* β-(Al<sub>0.125</sub>Ga<sub>0.875</sub>)<sub>2</sub>O<sub>3</sub>–β-AlGaO<sub>3</sub> heterointerface on a (010) β-Al<sub>0.5</sub>Ga<sub>1.5</sub>O<sub>3</sub> substrate: a dielectric-dependent hybrid + spin-orbit coupling (remark: this method failed a lab check: barrier for holes) hole barrier from β-(Al0.125Ga0.875)2O3 into β-AlGaO3 0.0299 eV
* NaSbO<sub>3</sub>–K<sub>0.5</sub>Na<sub>0.5</sub>TaO<sub>3</sub> heterointerface on a (001) SrTiO<sub>3</sub> substrate: a dielectric-dependent hybrid + spin-orbit coupling hole barrier from NaSbO<sub>3</sub> into K<sub>0.5</sub>Na<sub>0.5</sub>TaO<sub>3</sub> -0.556 eV, computed energy gap of NaSbO<sub>3</sub> 3.31 eV, computed energy gap of K<sub>0.5</sub>Na<sub>0.5</sub>TaO<sub>3</sub> 4.01 eV
* β-(Al<sub>0.25</sub>Ga<sub>0.75</sub>)<sub>2</sub>O<sub>3</sub>–β-Al<sub>1.25</sub>In<sub>0.25</sub>Ga<sub>0.5</sub>O<sub>3</sub> heterointerface on a (−201) β-Ga<sub>2</sub>O<sub>3</sub> substrate: a dielectric-dependent hybrid + spin-orbit coupling (remark: this method failed a lab check: barrier for holes) hole barrier from β-(Al0.25Ga0.75)2O3 into β-Al1.25In0.25Ga0.5O3 0.106 eV
* PbTiO<sub>3</sub>–CaHfO<sub>3</sub> heterointerface on a (001) SrZr<sub>0.25</sub>Ti<sub>0.75</sub>O<sub>3</sub> substrate: a dielectric-dependent hybrid + spin-orbit coupling hole barrier from PbTiO<sub>3</sub> into CaHfO<sub>3</sub> 1.42 eV, computed energy gap of PbTiO<sub>3</sub> 2.43 eV, computed energy gap of CaHfO<sub>3</sub> 6.71 eV
* SrZrO<sub>3</sub>–PbZr<sub>0.5</sub>Ti<sub>0.5</sub>O<sub>3</sub> heterointerface on a (001) SrZrO<sub>3</sub> substrate: a dielectric-dependent hybrid + spin-orbit coupling hole barrier from SrZrO<sub>3</sub> into PbZr<sub>0.5</sub>Ti<sub>0.5</sub>O<sub>3</sub> -1.31 eV, computed energy gap of SrZrO<sub>3</sub> 5.93 eV, computed energy gap of PbZr<sub>0.5</sub>Ti<sub>0.5</sub>O<sub>3</sub> 3.13 eV
* InAs0.375P0.625/Ge0.875Sn0.125 on In0.375Ga0.625As(110): HSE06 + spin-orbit coupling hole barrier from InAs<sub>0.375</sub>P<sub>0.625</sub> into Ge<sub>0.875</sub>Sn<sub>0.125</sub> -0.738 eV, computed energy gap of InAs<sub>0.375</sub>P<sub>0.625</sub> 0.987 eV, computed energy gap of Ge<sub>0.875</sub>Sn<sub>0.125</sub> 0.0759 eV
* PbTiO<sub>3</sub>–NaSbO<sub>3</sub> heterointerface on a (001) NaTa<sub>0.5</sub>Sb<sub>0.5</sub>O<sub>3</sub> substrate: a dielectric-dependent hybrid + spin-orbit coupling hole barrier from PbTiO<sub>3</sub> into NaSbO<sub>3</sub> 2.22 eV, computed energy gap of PbTiO<sub>3</sub> 2.29 eV, computed energy gap of NaSbO<sub>3</sub> 3.66 eV
* InGaN (In fraction 0.25)–In<sub>0.375</sub>Al<sub>0.1875</sub>Ga<sub>0.4375</sub>N heterointerface on a (0001) ZnO substrate: HSE06 + spin-orbit coupling (remark: this method failed a lab check: barrier for holes) hole barrier from In<sub>0.25</sub>Ga<sub>0.75</sub>N into In<sub>0.375</sub>Al<sub>0.1875</sub>Ga<sub>0.4375</sub>N 0.0231 eV